When rhombohedral B12ClCs3H12 (R-3m) is calculated with r2SCAN, the effective mass of electrons is 0.44 mₑ.

We ran r2SCAN+rVV10 on Pt2SbTe2 (P63/mmc) and found that its average QTAIM atomic volume of Pt is 21.1 Å³, its average QTAIM atomic volume of Sb is 19.6 Å³ and its average QTAIM atomic volume of Te is 27.1 Å³.